First-principles data

an extra K atom in hydrogenated amorphous silicon carbide (SiC:H) with 42% H, charge +1, mean over cells | RPA on r2SCAN's orbitals (remark: not checked against measurements; the glass is a bond-switching model; from 1 of 3 cells) | barrier change versus r2SCAN for 10 Å migration from the most stable site -0.09 eV
an extra Al atom in amorphous HfO2, charge +3, mean over cells | RPA on r2SCAN's orbitals (remark: not checked against measurements; a learned potential made the glass; may be too low, as a lower state was found; a lower path may be missing; from 1 of 4 cells) | barrier change versus r2SCAN for 10 Å migration from the most stable site 0.05 eV
an extra Mo atom in amorphous TiO2, charge +6, mean over cells | RPA on r2SCAN's orbitals (remark: not checked against measurements; a learned potential made the glass; a saddle is unconfirmed; a lower path may be missing; from 1 of 3 cells) | barrier change versus r2SCAN for 10 Å migration from the most stable site -0.30 eV
Na_i in amorphous La2Si2O7, total charge +1, sample mean over the set of cells | RPA on r2SCAN's orbitals (remark: not checked against measurements; a learned potential made the glass; from 1 of 2 cells) | barrier change versus r2SCAN for 10 Å migration from the most stable site 0.07 eV
Al_i in amorphous HfSiO4, total charge +1, sample mean over the set of cells | RPA on r2SCAN's orbitals (remark: not checked against measurements; a learned potential made the glass; from 1 of 3 cells) | barrier change versus r2SCAN for 10 Å migration from the most stable site 0.14 eV
an extra Na atom in amorphous GeO2, charge +1, mean over cells | RPA on r2SCAN's orbitals (remark: not checked against measurements; a learned potential made the glass; from 1 of 2 cells) | barrier change versus r2SCAN for 10 Å migration from the most stable site 0.00 eV
Li_i in amorphous SrTiO3, total charge +1, sample mean over the set of cells | RPA on r2SCAN's orbitals (remark: not checked against measurements; a learned potential made the glass; from 1 of 2 cells) | barrier change versus r2SCAN for 10 Å migration from the most stable site 0.02 eV
Al_i in amorphous La2Si2O7, total charge +3, sample mean over the set of cells | RPA on r2SCAN's orbitals (remark: not checked against measurements; a learned potential made the glass; a lower path may be missing; from 1 of 2 cells) | barrier change versus r2SCAN for 10 Å migration from the most stable site 0.15 eV
Li_i in amorphous Ga2O3, total charge +1, sample mean over the set of cells | RPA on r2SCAN's orbitals (remark: not checked against measurements; a learned potential made the glass; from 1 of 2 cells) | barrier change versus r2SCAN for 10 Å migration from the most stable site 0.10 eV
Al_i in amorphous Ga2O3, total charge +1, sample mean over the set of cells | RPA on r2SCAN's orbitals (remark: not checked against measurements; a learned potential made the glass; charge or spin leaves the guest in some cells; a lower path may be missing; from 1 of 2 cells) | barrier change versus r2SCAN for 10 Å migration from the most stable site 0.17 eV